DFT results

Calculations on RhIrTi (P2/c, #13) with HSE06 hybrid DFT yield a computed band gap of 0.00 eV.
With DD-RSH-CAM, we obtain for K3MnH5 (I4/mcm) (remark: not the ground state) a computed widest gap near the Fermi level of 5.509 eV, a computed gap between filled and empty levels of 5.509 eV and a largest spin moment on one atom of 3.960 μB.
With HSE06 hybrid DFT, we obtain for Ba2Au4Ga3Sb (P-4m2) a density of states within about 0.4 eV of the Fermi level of 0.415 states/eV per atom.
Calculations on In₄Co₂Sc₅ (Pbam, #55) with r2SCAN+rVV10 yield a formation energy of -0.50 eV per atom.
With r2SCAN meta-GGA, we obtain for ZrRb₂Cl₂I₄ (001) (C2/m, #12) (t_film = 19.2 Å) an electron affinity of 3.53 eV.
With HSE06 hybrid DFT, we obtain for WNb₄Si₃ (100) (I4/mcm, #140) (t_film = 9.9 Å) (remark: doubtful: it includes the strain energy of another functional's geometry) a surface energy of 2.79 J/m².
Calculations on a Ge substitutional on Al (GeAl) (next to 2 Ir and 6 Rh) in Al₆Rh₅Ir (C2/m, #12) (substituted fraction x = 1/18) with r2SCAN meta-GGA yield a density of states within about 0.4 eV of the Fermi level of 0.369 states/eV per atom.
Calculations on ReTl₂Cl₆ (111) (Fm3̄m, #225) (t_film = 22.5 Å) with BLYP (remark: not the ground state) yield an electron affinity of 4.47 eV.